Sr2Au3Ga4Bi (P-4m2, tetragonal), neutral Ga-site vacancy (site 1 of 3), 30-atom cell by r²SCAN → average outward displacement of the defect's nearest neighbors 0.039 Å, displacement d_max of the most displaced host atom 0.159 Å
TiTa2W8 (C2/m, monoclinic), (100) face, 15.6 Å film by r²SCAN → work function Φ 4.03 eV
ordered HgS0.25Te0.75 (P-4m2, tetragonal) by PET-OMat-S (machine-learned potential) → modulus of rigidity (Hill average) 13.14 GPa, E_Hill 35.05 GPa, elastic modulus C11 59.48 GPa, elastic modulus C12 17.34 GPa, elastic modulus C13 30.50 GPa, elastic modulus C33 42.30 GPa
Co2Pt2Cu (Imm2) by GGA-PBEsol → mean density of states in a window of roughly ±0.2 eV centred on EF 1.038 states/eV per atom, spin polarization near the Fermi level -60.24 %, modulus of rigidity (Hill average) 71.80 GPa, E_Hill 195.6 GPa, maximum spin magnetic moment on a single atom 1.810 μB, VRH Poisson's ratio 0.362
LaYRh2Ge4 (C2/m, monoclinic), Si dopant on a Ge site (site 2 of 3), 1 in 16 by r2SCAN+SOC (remark: doubtful: it includes the strain energy of another functional's geometry) → substitution energy 0.04 eV
YZnGa3, (100) film, about 8 Å thick, with Sn for the outermost Ga by r²SCAN → work function Φ 3.98 eV
KMnF3, (100) slab, about 9 Å thick, with Cl for the outermost F by HSE12 → magnetization M 1.00 Bohr magnetons per atom
Sc2Cu2In (P4/mbm, tetragonal) by r2SCAN+SOC (remark: doubtful: the k-mesh, or the interpolation on it, may be too coarse) → mean density of states in a window of roughly ±0.4 eV centred on EF 0.650 states/eV per atom